DFT results

tin tungsten oxide (Sn4WO11) (space group No. 2), (100) surface plane by r²SCAN → ionization potential (IP) 8.23 eV
Cu4Si5S8(110) (space group No. 82) by r²SCAN → ionization potential (IP) 5.53 eV
Be4MgSe4S(11-20) (space group No. 160) by r²SCAN+rVV10 → ionization potential (IP) 6.17 eV
CaSiN2 (calcium silicon nitride) (space group No. 122), (110) surface plane by r²SCAN → ionization potential (IP) 4.56 eV
cristobalite silica(101) (space group No. 92) by r²SCAN → ionization potential (IP) 7.78 eV; vs measured: SiO2 (amorphous): ionisation energy = 9.4 eV
LaGa2AlN4 (space group P3121), (0001) surface by r²SCAN → ionization potential (IP) 3.58 eV
CoSbSe(001) (space group No. 61), no spin by r²SCAN → ionization potential (IP) 5.18 eV
cesium tantalum oxide (CsTa3O8) (space group No. 63), (010) surface plane by r²SCAN → ionization potential (IP) 5.15 eV